DFT results

a mean-field microkinetic model on r²SCAN+rVV10//rev-vdW-DF2 (worse than guessing on published processes) gives thermal ALD of Ir on Ir(111) from Ir(EtCp)(CO)2, then chd (doses: 10 Pa for 2 s then 100 Pa for 10 s, with 5 s purges, chd: 1,3-cyclohexadiene) (remark: this model missed its lab check; the precursor already loosens a ligand as it lands; the model has no sink for the precursor's carbon, so any that stays limits growth; no growth of Ir; that may be false, as this functional puts deposition too far uphill; not yet steady) a net Ir gain per ALD cycle at a substrate temperature of 100 °C of 0.038 atoms/nm².

a mean-field microkinetic model on RPBE//rev-vdW-DF2 (worse than guessing on published processes) gives thermal ALD of IrSi on Si-terminated IrSi(011) (axes b < a < c) from IrF6, then SiCl4, then H2 (doses: 10 Pa for 2 s then 100 Pa for 10 s then 100 Pa for 10 s, with 5 s purges) (remark: this model missed its lab check; saturation is unsure, as dense layers rebuild the surface; self-limited growth, off the film's composition) a net Ir gain per ALD cycle at a substrate temperature of 200 °C of 1.1 atoms/nm², a net Si gain per ALD cycle at a substrate temperature of 200 °C of 0.00 atoms/nm², a net Ir gain per ALD cycle at a substrate temperature of 300 °C of 1.2 atoms/nm², a net Si gain per ALD cycle at a substrate temperature of 300 °C of 0.00 atoms/nm², a net Ir gain per ALD cycle at a substrate temperature of 400 °C of 1.2 atoms/nm² and a net Si gain per ALD cycle at a substrate temperature of 400 °C of 0.00 atoms/nm².